Task: estimate the HSE06 hybrid DFT result for a N_O center in beta-gallium oxide (in its lowest form at each charge) (remark: its two charges lie on unlike sites or axes; not checked against measurements).
Answer: (0/-1) charge transition level above the VBM 2.47 eV, rate of change with pressure of ET − EV for the (0/-1) level 10 meV/GPa and ∂(E_CBM − ε(0/-1))/∂P 36 meV/GPa
Measurements on Ga2O3 (β, C2/m) find a defect level above the valence band of 0.165 eV (film, for N, acceptor).